Computed values

A (010) film of Cr2O3 (about 8 Å thick, with V for the outermost Cr) was studied in MS-B86bl, where its density of states within about 0.2 eV of the Fermi level equals 0.350 states/eV per atom, its spin polarisation near the Fermi level equals 99.96 % and its largest spin moment on one atom equals 2.900 μB. tetragonal AlRu4Nb3(110) (P4/mmm, no. 123) (t_film = 10.8 Å) was studied in HISS, where its density of states within about 0.2 eV of the Fermi level equals 0.365 states/eV per atom. The (100) surface of W2IrRh (I4/mmm) (9.7 Å film) was studied in r2SCAN+D3(BJ), where its density of states within about 0.2 eV of the Fermi level equals 0.728 states/eV per atom. Within DFT-HSE06, orthorhombic Al5Cu (Pmmm, no. 47) is found to have a density of states within about 0.2 eV of the Fermi level of 0.290 states/eV per atom. orthorhombic Mo2Si3C5(010) (Imm2, no. 44) (t_film = 7.6 Å) was studied in DFT-r2SCAN, where its density of states within about 0.2 eV of the Fermi level equals 0.276 states/eV per atom. Within DFT-HSE06, orthorhombic Al2NiTi(001) (Cmcm, no. 63) (t_film = 9.4 Å) is found to have a density of states within about 0.2 eV of the Fermi level of 0.500 states/eV per atom. δ′-dititanium nitride(101) (I4_1/amd, no. 141) (t_film = 11.2 Å) was studied in DFT-PBEsol, where its density of states within about 0.2 eV of the Fermi level equals 0.785 states/eV per atom. Within DFT-HSE06, the (10-10) surface of CoPd (P-3m1) (9.1 Å film) is found to have a density of states within about 0.2 eV of the Fermi level of 0.357 states/eV per atom, a spin polarisation near the Fermi level of -38.29 % and a largest spin moment on one atom of 2.279 μB.